DFT results

formula; symmetry; case; theory; remark; result
amorphous HfO2 with 6.7 OH per nm²; -; "(cyclopentadienyl)tris(dimethylamido)hafnium adsorbed on a full inhibitor layer of isopropanol (bound by iPrOH + OH* → C3H7O* + H2O; 5.0 per nm²), 1.19 nm² cell, gas at 10 Pa"; transition-state theory on r2SCAN+rVV10; "not checked against measurements; one patch of a glass that a learned potential made; with estimated vibrations"; log10 of the equilibrium fractional coverage by the intact molecule, ignoring reactions (250 °C) -8.7
polar orthorhombic (Pca21) HfO2 with Sn on 12.5% of the cation sites; -; σ = 0, single SQS configuration, Hf28Sn4O64; r²SCAN; not checked against measurements; mean optical permittivity 4.68
unpassivated, adsorbate-free Si(001) surface, 2×1; -; "reaction Si3H8(g) → SiH(SiH3)2* + H* (dissociative adsorption; SiH(SiH3)2 goes to the Ge atom and H to the Si atom) at neighbouring atoms of two dimers in one row (bare Si and bare Ge), 2.36 nm² surface cell"; transition-state theory on r2SCAN+rVV10; "this method missed its lab check on barriers; a state with two lone dangling bonds may have a lower, spin-polarized form"; "log10 of the rate of crossing the barrier in s⁻¹ (from the gas at 1 Torr, per free site, 400 °C) 2.4; log10 of the rate of crossing the barrier in s⁻¹ (from the gas at 1 Torr, per free site, 600 °C) 2.1; log10 of the rate of crossing the barrier in s⁻¹ (from the gas at 1 Torr, per free site, 800 °C) 1.9; log10 of the rate of crossing the barrier in s⁻¹ (from the gas at 1 Torr, per free site, 1000 °C) 1.8; log10 of the rate constant of crossing the barrier in s⁻¹ (from the adsorbed state, 400 °C) 9.1; log10 of the rate constant of crossing the barrier in s⁻¹ (from the adsorbed state, 600 °C) 9.9"
the gas-phase dissociative electron attachment e⁻ + CFClBrI → CFClBr + I⁻; -; -; B2GP-PLYP-D3(BJ)//ωB97X-D3(BJ); not checked against measurements; thermochemical threshold energy at 0 K -1.08 eV
monoclinic ZrO2(-111) hydroxylated to 4.5 bridged OH groups/nm²; -; "O atom (in C4H10O3P; bonded to H and P, and to Zr of the surface; donating an H bond to O) of reacted BuPO3H2 (split into C4H10O3P (on Zr) and H (on O)), adsorbed at a surface density of 0.75 × 10¹⁴ per cm²"; r2SCAN ΔSCF on r2SCAN+rVV10 geometries; "its lab check passed, but had no case like this; other products may be lower"; "core-level O 1s binding energy (from the vacuum level of the adsorbate-free surface, calibrated to one measured line) 537.58 eV; core-level O 1s binding-energy shift (relative to the substrate's own line) 2.92 eV; initial-state part of the O 1s shift (relative to the substrate's own line) 1.54 eV; final-state (screening) part of the O 1s shift (relative to the substrate's own line) 1.38 eV"
a-Al2O3 (7.2 OH/nm²); -; reaction OH* + pyrrole → NC4H4* + H2O, at a gas pressure of 10 Pa, in a 1.11 nm² simulation cell; transition-state theory on rev-vdW-DF2//r2SCAN+rVV10; "not checked against measurements; one patch of a glass that a learned potential made; other bonds change too; the slab has a lower form"; "Arrhenius activation energy of desorption of the gaseous product (250 °C) 0.84 eV; log10 of the rate constant of desorption of the gaseous product in s⁻¹ (250 °C) 8.3"
a 3-layer stack of BN in Ab Bc Ab stacking; -; sites lettered from the bottom, anions in capitals, doped by two symmetric gates, carriers at 300 K, atoms held fixed; r2SCAN+rVV10; not checked against measurements; "share of the carriers on layer 1 from the bottom with 3×10¹³ holes per cm² 0.46; share of the carriers on layer 2 from the bottom with 3×10¹³ holes per cm² 0.07; share of the carriers on layer 3 from the bottom with 3×10¹³ holes per cm² 0.46; share of the carriers on layer 1 from the bottom with 1×10¹³ holes per cm² 0.46; share of the carriers on layer 2 from the bottom with 1×10¹³ holes per cm² 0.08; share of the carriers on layer 3 from the bottom with 1×10¹³ holes per cm² 0.46"
C36 NbZn2; -; r²SCAN geometry; PBEsol + Boltzmann transport with a constant mean free path; not checked against measurements; "transverse orbital magnetoresistance Δρ/ρ (averaged over three axes, with field times mean free path at 100 T nm) 2.5 %; transverse orbital magnetoresistance Δρ/ρ (averaged over three axes, with field times mean free path at 1000 T nm) 76 %; longitudinal orbital magnetoresistance Δρ/ρ (averaged over three axes, with field times mean free path at 100 T nm) 0.53 %; longitudinal orbital magnetoresistance Δρ/ρ (averaged over three axes, with field times mean free path at 1000 T nm) 7.4 %"
glassy InGaZnO4; -; "O atom (bonded to 3 In and 1 Zn; 3.39 Å from the defect) at interstitial H (charge -1; as H on metal; nearest metals Zn at 1.7 Å, In at 1.8 Å, Ga at 2.9 Å, Zn at 3.0 Å and In at 3.2 Å)"; r²SCAN; "such values missed their lab check; a learned potential made the glass; usually not the lowest form at this charge; includes a lasting rearrangement of the glass; the sign means little, as η is near 1"; "quadrupole coupling C_Q of ¹⁷O -1.75 MHz; field-gradient asymmetry η 0.95"
amorphous Pt2Al3; -; melt-quenched; LDA on PBEsol geometries; a learned potential made the glass; "density of states at the Fermi level 0.30 states/(eV atom); energy above the P-3m1 crystal 0.212 eV/atom"
CsK2; P6_3/mmc; r²SCAN geometry; GGA-PBEsol; -; mean Fermi velocity 5.31 ×10⁵ m/s
NO adsorbed on Ru(0001)-(2×2)-O with 0.25 ML O in hcp hollows; -; 0.99 intact molecules per nm²; r2SCAN+rVV10; -; "net Bader charge on the adsorbate -0.28 e; work function change on adsorption 0.00 eV; magnitude of the adsorbate's Hirshfeld spin moment 0.00 μB"
amorphous silicon oxycarbide with 9% C and no H (modelled as Si42C10O64); -; one CO molecule, at one cell's bottleneck, in a ring of 12 Si, 1 C and 11 O atoms, centred 2.84 Å from the nearest atom of the undisturbed glass, closest contact C to O 2.85 Å; r2SCAN+rVV10; "not checked against measurements; the glass is a bond-switching model; for the intact gas, which may also react with the glass"; "barrier to permeation (highest point of the easiest path through the glass, relative to the free gas) -0.14 eV; barrier to diffusion (highest point of the easiest path through the glass, relative to the lowest site) 0.18 eV; zero-point correction to the barrier to permeation 0.03 eV"
gas-phase dissociative ionization e⁻ + LaMe2 → LaMe⁺ + CH3 + 2 e⁻; -; -; ωB97M-V//ωB97X-D3(BJ); not checked against measurements; thermochemical threshold energy at 0 K 7.86 eV
substitutional Li on the Zn site at the 180° domain wall lying in the (10-10) plane of wurtzite ZnO; -; zigzag IDB*, defect charge -1 e, 1 defect/101 Å² of domain wall; PBEsol on r2SCAN+rVV10 geometries; "not checked against measurements; uncorrected for its images' field, which can attract the wall"; "binding energy to the wall (positive if they attract) 0.060 eV; size of its energy difference between the two domains 0.000 eV"
amorphous SiBCN with 8 at.% H (Si28B24N54C8H10 model); -; one CH4 molecule, at one cell's bottleneck, in a ring of 4 Si, 3 B and 7 N atoms, centred 1.54 Å from the nearest atom of the undisturbed glass, closest contact H to B 1.56 Å, at the transition state; r2SCAN+rVV10; "the glass is a bond-switching model; for the intact gas, which may also react with the glass"; "harmonic wavenumber of the guest with the glass held still (highest mode) 3350 cm-1; harmonic wavenumber of the guest with the glass held still (2nd highest mode) 3290 cm-1; harmonic wavenumber of the guest with the glass held still (3rd highest mode) 3180 cm-1; harmonic wavenumber of the guest with the glass held still (4th highest mode) 2850 cm-1; harmonic wavenumber of the guest with the glass held still (5th highest mode) 1630 cm-1; harmonic wavenumber of the guest with the glass held still (6th highest mode) 1550 cm-1"
gaseous NbC12Cl4H14P2, the monomer of Nb2(C6H7P)4Cl8 (C6H7P has SMILES Pc1ccccc1); -; from the crystal with space group Pbca, 4 formula units per primitive cell; rev-vdW-DF2; -; dipole moment 8.41 D
bare C54-TiSi2(001); -; "surface Ti atom (bonded to H and 8 Si; level with the adsorbate-free surface's top heavy atom) beside reacted GeH4 (split into GeH3 (on Si and Ti) and H (on Si and Ti)), coverage 0.64 per nm²"; RPBE ΔSCF on r2SCAN+rVV10 geometries; "its lab check passed, but had no case like this; the thin slab distorts; the surface is metastable, as it has a lower form; its calibration, in a metal, may not carry over; other products may be lower"; core-level Ti 2p3/2 binding energy (from the Fermi level, calibrated to one measured line) 453.89 eV
MeSH adsorbed on bare cubic TaN(100), distorted; -; 0.65 intact molecules per nm²; rev-vdW-DF2; "the same calculation in r2SCAN+rVV10 missed its lab check; the thin slab distorts; the surface is metastable, as it has a lower form"; adsorption energy (negative if bound) -1.05 eV
gas-phase CO⁺ formation via e⁻ + W(CO)2(PH3) → W(CO)(PH3) + CO⁺ + 2e⁻; -; -; ωB97M-V//ωB97X-D3(BJ); not checked against measurements; thermochemical threshold energy at 0 K 16.74 eV
ScSi; Cmcm; interstitial Sc; RPBE + dilute-defect thermodynamics; not checked against measurements; effective formation energy at low temperature (stoichiometric crystal) 5.60 eV
TiN; Fm-3m; under a constant hydrostatic tension of 2 GPa, in tension along [100], other stresses relaxed, stress and strain counted from the hydrostatic state; r²SCAN; -; "distance between the Ti-N neighbours that the load stretches most (at 0% tensile strain) 2.121 Å; distance between the Ti-N neighbours that the load stretches most (at 1% tensile strain) 2.142 Å; distance between the Ti-N neighbours that the load stretches most (at 2.5% tensile strain) 2.174 Å; distance between the Ti-N neighbours that the load stretches most (at 5% tensile strain) 2.227 Å; distance between the Ti-N neighbours that the load stretches most (at 7.5% tensile strain) 2.280 Å"
a-Ta2O5 (4.7 OH/nm²); -; "reaction O-H* + MoO2Cl2 → O-MoO2Cl* + HCl at a full inhibitor layer of acetic acid (bound by AcOH + OH* → C2H3O2* + H2O; 3.9 per nm²), less one molecule per cell,, at a gas pressure of 10 Pa, in a 1.27 nm² simulation cell"; transition-state theory on HSE06-D3(BJ)//r2SCAN+rVV10; "not checked against measurements; from a constrained structure, not a true saddle; one patch of a glass that a learned potential made; other bonds change too; the slab has a lower form; with estimated vibrations"; log10 of the reverse rate constant in s⁻¹ (400 °C) 8.4
Mg/Si co-substituted wurtzite GaN with cation-site fractions of 16.7% Mg and 16.7% Si; -; (0001) film, -2% biaxial strain, one Ga32Mg8Si8N48 SQS; GGA-PBEsol; not checked against measurements; "static permittivity perpendicular to c (at fixed strain) 9.52; static permittivity along c (at fixed strain) 10.89"